r2SCAN molecular dynamics gives one impact of a neutral 5 eV H atom on (100)-oriented silicon with 13.5 × 10¹⁴ fluorine atoms/cm² added to its bare p(2×2) asymmetric-dimer surface (normally incident, aim offset 0.1 Å from the highest Si atom, line passing F (0.8 Å above the top) at 1.30 Å and F (0.6 Å above the top) at 1.50 Å, slab 0 K, depth origin at the host's highest atom, increasing downward, negative above) (remark: one trajectory, not a mean) a distance from the projectile to its nearest atom (at 0.3 fs) of 2.86 Å, a distance from the projectile to its nearest atom (at 2.3 fs) of 2.32 Å, a distance from the projectile to its nearest atom (at 4.4 fs) of 1.84 Å, a distance from the projectile to its nearest atom (at 6.8 fs) of 1.40 Å, a distance from the projectile to its nearest atom (at 8.9 fs) of 1.11 Å and a distance from the projectile to its nearest atom (at 10.5 fs) of 1.37 Å.